Computed values

When rhombohedral P₄Te₃ (R3̄m) is calculated with r2SCAN+rVV10, the formation energy is 0.26 eV/atom.

When hexagonal Mo₃ReS₈ (P6̄m2) (under 2 GPa) is calculated with PBE+D3(BJ), the change in volume is -3.327 %.

When orthorhombic CoNi₃O₄ (Cmmm) (+1% [001] uniaxial strain) is calculated with AM05, the density of states within about 0.2 eV of the Fermi level is 1.436 states/eV per atom, the spin polarisation near the Fermi level is -51.35 % and the largest spin moment on one atom is 2.467 μB.

We ran LDA on Co4NiSi10 (R-3m) (+2.4% biaxial strain in the (10-10) plane) and found that its volume is 12.6 Å³/atom.

When rhombohedral Ti₂ZrTa₂Si₅ (R3m) is calculated with PET-OMAD-S (machine-learned potential), the volume is 16.7 Å³/atom.

When tetragonal Ba₂MnHgS₄ (P4/mmm) (spin-unpolarized) is calculated with LDA (remark: doubtful: it includes the strain energy of another functional's geometry), the energy relative to the ferromagnetic start is 643.7 meV per Mn atom.

We ran SevenNet-l3i5 (machine-learned potential) on tetragonal ScTa₂Fe (P4/mmm) and found that its formation energy is 0.01 eV/atom.

When orthorhombic Cd₅SSe₂Te₂ (Imm2) is calculated with PET-MAD-S 1.6 (machine-learned potential), the formation energy is -0.55 eV/atom.